Computed values

At the RPBE on r2SCAN geometries level, the recoil ejection of Si from the surface of F/Si(111) with one F atop every surface Si atom (Si launched straight out along the surface normal, 4×Si-Si bonds, 2.36 Å under the highest atom, A = 1.15 nm², T = 0 K) (remark: the same calculation in r2SCAN missed its lab check on differences between elements' cohesive energies) shows an unrelaxed removal energy of neutral Si (all atoms fixed) of 8.15 eV. According to PBEsol on r2SCAN geometries, the recoil ejection of HfCl3 from the surface of clean amorphous HfO2 after replacing O with 2 Cl at 5.0 nm⁻² (Hf at z_top − 1.94 Å (z_top = highest atom), HfCl3 kicked as one unit along the outward normal, bonded to the surface via 1 Hf-O and 2 Hf-Cl, A = 1.19 nm², T = 0 K) (remark: not checked against measurements; a learned potential made the glass) has a frozen-geometry removal energy E_rem of neutral HfCl3 of 6.65 eV. According to r2SCAN, the recoil ejection of H from the surface of Ge(100)-(2×1), with one H on each dimer atom (kick 50° from the outward normal at a random open azimuth to the H atom, which has 1 H-Ge bond to the surface and is outermost, 1.28 nm² cell at 0 K) (remark: this method missed its lab check on differences between elements' cohesive energies) has an unrelaxed removal energy of neutral H (all atoms fixed) of 3.16 eV.